Calculations on gaseous SnCl2(NH2) (name: amidodichlorotin) with binary-encounter-Bethe (BEB) theory on G0W0 levels//ωB97X-D3(BJ) (remark: not checked against measurements) yield a total electron-impact ionization cross section at 70 eV of 13.7 Å², a total electron-impact ionization cross section at 100 eV of 13.0 Å², a total electron-impact ionization cross section at 200 eV of 9.89 Å², a total electron-impact ionization cross section at 500 eV of 5.61 Å² and a total electron-impact ionization cross section at 1000 eV of 3.35 Å².

Calculations on gaseous Ru(OH)4 (name: tetrahydroxoruthenium) with binary-encounter-Bethe (BEB) theory on G0W0 levels//ωB97X-D3(BJ) (remark: not checked against measurements) yield a total electron-impact ionization cross section at 70 eV of 13.8 Å², a total electron-impact ionization cross section at 100 eV of 14.0 Å², a total electron-impact ionization cross section at 200 eV of 11.9 Å², a total electron-impact ionization cross section at 500 eV of 7.43 Å² and a total electron-impact ionization cross section at 1000 eV of 4.61 Å².

With binary-encounter-Bethe (BEB) theory on G0W0 levels//ωB97X-D3(BJ), we obtain for gaseous B(OiPr) (name: isopropoxoboron) (remark: not checked against measurements) a total electron-impact ionization cross section at 70 eV of 11.6 Å², a total electron-impact ionization cross section at 100 eV of 11.3 Å², a total electron-impact ionization cross section at 200 eV of 9.10 Å², a total electron-impact ionization cross section at 500 eV of 5.38 Å² and a total electron-impact ionization cross section at 1000 eV of 3.28 Å².

With binary-encounter-Bethe (BEB) theory on G0W0 levels//ωB97X-D3(BJ), we obtain for gaseous FeI(CO)4 (name: tetracarbonyliodoiron) (remark: not checked against measurements) a total electron-impact ionization cross section at 70 eV of 19.9 Å², a total electron-impact ionization cross section at 100 eV of 20.1 Å², a total electron-impact ionization cross section at 200 eV of 17.1 Å², a total electron-impact ionization cross section at 500 eV of 10.7 Å² and a total electron-impact ionization cross section at 1000 eV of 6.68 Å².

Calculations on gaseous SnFBr2 (name: dibromofluorotin) with binary-encounter-Bethe (BEB) theory on G0W0 levels//ωB97X-D3(BJ) (remark: not checked against measurements) yield a total electron-impact ionization cross section at 70 eV of 12.9 Å², a total electron-impact ionization cross section at 100 eV of 12.2 Å², a total electron-impact ionization cross section at 200 eV of 9.43 Å², a total electron-impact ionization cross section at 500 eV of 5.42 Å² and a total electron-impact ionization cross section at 1000 eV of 3.26 Å².

With binary-encounter-Bethe (BEB) theory on G0W0 levels//ωB97X-D3(BJ), we obtain for gaseous InCl2(NEt2) (name: dichloro(diethylamido)indium) (remark: not checked against measurements) a total electron-impact ionization cross section at 70 eV of 24.8 Å², a total electron-impact ionization cross section at 100 eV of 24.1 Å², a total electron-impact ionization cross section at 200 eV of 19.2 Å², a total electron-impact ionization cross section at 500 eV of 11.3 Å² and a total electron-impact ionization cross section at 1000 eV of 6.90 Å².

Calculations on gaseous SnMe(SiH3) (name: methyl(silyl)tin) with binary-encounter-Bethe (BEB) theory on G0W0 levels//ωB97X-D3(BJ) (remark: not checked against measurements) yield a total electron-impact ionization cross section at 70 eV of 13.1 Å², a total electron-impact ionization cross section at 100 eV of 12.0 Å², a total electron-impact ionization cross section at 200 eV of 8.67 Å², a total electron-impact ionization cross section at 500 eV of 4.75 Å² and a total electron-impact ionization cross section at 1000 eV of 2.80 Å².

With binary-encounter-Bethe (BEB) theory on G0W0 levels//ωB97X-D3(BJ), we obtain for gaseous WI5 (name: tungsten pentaiodide) (remark: not checked against measurements) a total electron-impact ionization cross section at 70 eV of 33.7 Å², a total electron-impact ionization cross section at 100 eV of 30.6 Å², a total electron-impact ionization cross section at 200 eV of 22.1 Å², a total electron-impact ionization cross section at 500 eV of 12.1 Å² and a total electron-impact ionization cross section at 1000 eV of 7.11 Å².